## C54 TiSi2 (Fddd), (010) surface, 12.3 Å film
DFT (PBE) results
workfunction: 4.58 eV
experimental value: TiSi2 (Fddd): work function 3.95 eV

## Li3MnO2F2 (Cmmm), Pt_Mn, 1 of 4 replaced
DFT (PBEsol) results
total spin magnetic moment of the cell: 3.001 μB
maximum atom-resolved spin moment: 3.479 μB

## Zn2HfSnO6 (R3), Sb_Sn, 1 of 4 replaced
DFT (PBE) results
lattice constant a: 5.356 Å
c lattice constant: 14.45 Å
mean dopant-site bond length (CN = 6): 2.138 Å
relative change in volume per atom: 0.883 %

## InGaPAs (P3m1), neutral As vacancy (next to 3 Ga and 1 In), 32-atom cell
DFT (PBE) results
remark: doubtful
total spin magnetic moment of the cell: 0.317 μB
maximum atom-resolved spin moment: 0.027 μB